Calculated properties

crystal & system & theory & remark & removal energy at the easiest site found, with any ligands taken from the surface [eV] \\
\hline
TiO$_2$-ended tetragonal SrTiO$_3$(001) after HF adsorption at 2.5 per nm² on the bare surface & removal of one surface atom as SrF2(g), 1.21 nm² supercell & rev-vdW-DF2//r2SCAN+rVV10 & not checked against measurements; a rebuilt layer, which a real surface needn't reach; an upper bound & 4.53 \\
β-Si3N4(10-10) with 4.5 NH2 and 4.5 NH per nm², after adsorbing 6.0 HCl per nm² & removal of one surface atom as NH3(g), 1.32 nm² cell & RPBE//r2SCAN+rVV10 & not checked against measurements; an upper bound & 0.53 \\
Ge(110) terminated with 1 ML H (one per top Ge atom) and carrying an extra 8.8 H/nm² & removal of one surface atom as GeH3(g), 1.36 nm² supercell & HSE06//r2SCAN+rVV10 & not checked against measurements; a rebuilt layer, which a real surface needn't reach; an upper bound & 2.43 \\
(11$\bar{2}$0) face of 4H-SiC, initially bare, after uptake of 29.8 O per square nanometre & removal of one surface atom as Si(g), 1.07 nm² supercell & HSE06//r2SCAN+rVV10 & not checked against measurements; a rebuilt layer, which a real surface needn't reach; an upper bound & 12.20 \\
rearranged form of fluorinated α-Al2O3(1-102), with terminal F and bridging F, after adsorbing 4.9 HF per nm² & removal of one surface atom as H2O(g), 1.22 nm² supercell & HSE06//r2SCAN+rVV10 & not checked against measurements; a rebuilt layer, which a real surface needn't reach; an upper bound & 1.83 \\
GaN(10$\bar{1}$0):OH,H (one OH per top Ga, one H per top N) + 6.1 HCl nm⁻² & removal of one surface atom as GaCl3(g), 0.99 nm² supercell & r2SCAN+rVV10 & not checked against measurements; a rebuilt layer, which a real surface needn't reach; an upper bound & 1.94 \\
5.9 HBr nm⁻² on initially bare Si(111) with the (2×2) adatom–rest-atom reconstruction & removal of one surface atom as SiHBr2(g), 1.53 nm² supercell & r2SCAN+rVV10 & not checked against measurements; a rebuilt layer, which a real surface needn't reach; an upper bound & 3.03 \\
initially bare ZrN(100), after adsorbing 4.8 S per nm² & removal of one surface atom as Zr(g), 0.84 nm² cell & r2SCAN+rVV10 & not checked against measurements; a rebuilt layer, which a real surface needn't reach; an upper bound & 8.59 \\
Si$_{0.5}$Ge$_{0.5}$(100) p(2×2) buckled-dimer surface with 6.5 HF nm⁻² adsorbed on the initially clean surface & removal of one surface atom as SiF4(g), 1.23 nm² supercell & RPBE//r2SCAN+rVV10 & not checked against measurements; a rebuilt layer, which a real surface needn't reach; an upper bound; one random arrangement of the alloy & 1.48 \\
Br-adsorbed W(110) (θ = 7.1 Br/nm², initially adsorbate-free surface) & removal of one surface atom as WBr5(g), 0.85 nm² supercell & RPBE//r2SCAN+rVV10 & not checked against measurements; an upper bound & 7.91 \\
O-adsorbed Ir(100) (θ = 10.2 O/nm², initially adsorbate-free surface) & removal of one surface atom as IrO2(g), 1.18 nm² supercell & r2SCAN+rVV10 & not checked against measurements; a rebuilt layer, which a real surface needn't reach; an upper bound & 5.24 \\
Cl adsorbed on clean AlN(10$\bar{1}$0), coverage 6.5 nm⁻² & removal of one surface atom as AlCl3(g), 0.93 nm² supercell & r2SCAN+rVV10 & not checked against measurements; a rebuilt layer, which a real surface needn't reach; an upper bound & 6.48 \\